Compound; Symmetry; Method; Remark; ΔE (vs. Fddd phase) [meV atom⁻¹]
tetragonal rutile O₂Sn; -; PBEsol+D3; doubtful: it includes the strain energy of another functional's geometry; -633.3
TiSi2; Fm-3m; PET-MAD-S 1.6 (machine-learned potential); -; 597.4